Simulation summary

Task: estimate the r²SCAN result for a Ga atom (bonded to 4 O; 3.00 Å from the defect) at interstitial H (charge -1; as a hydroxyl; nearest metals Zn at 2.5 Å, Ga at 2.6 Å, In at 2.7 Å, Zn at 2.8 Å and Ga at 3.0 Å) in amorphous InGaZnO4 of low density (5.53 g/cm³) (remark: not checked against measurements; a learned potential made the glass; the structure isn't a minimum in HSE06; metals trap two of the electrons, and in HSE06 such forms are almost never as stable as charge +1; includes a lasting rearrangement of the glass; without the cell's charged background, about 0.2 eV higher per unit of positive charge; with the core hole its sign may differ).
Answer: initial-state Ga 1s binding-energy shift (relative to its element's mean in the defect-free film) 0.16 eV and initial-state Ga 1s binding-energy shift (relative to the same atom without the defect) 0.20 eV

Q: What does r²SCAN give for a Ga atom (with a share of the trapped electrons; neighbours O at 1.90, 1.91 and 1.95 Å; nearest metal Zn at 2.36 Å; 3.81 Å from the defect) at an O vacancy holding one H (charge -1; as H on metal; the missing O was bonded to 2 In, 1 Ga and 1 Zn; nearest metals Ga at 1.8 Å, In at 1.9 Å, Zn at 2.6 Å, In at 3.0 Å and Ga at 3.6 Å) in amorphous phase of In-Ga-Zn-O with 1:3:2 cation stoichiometry (remark: not checked against measurements; a learned potential made the glass; it may ionize in a larger cell; metals trap two of the electrons, and in HSE06 such forms are almost never as stable as charge +1; without the cell's charged background, about 0.2 eV higher per unit of positive charge; with the core hole its sign may differ)?
A: The initial-state Ga 1s binding-energy shift (relative to its element's mean in the defect-free film) is -0.69 eV and the initial-state Ga 1s binding-energy shift (relative to the same atom without the defect) is -0.60 eV.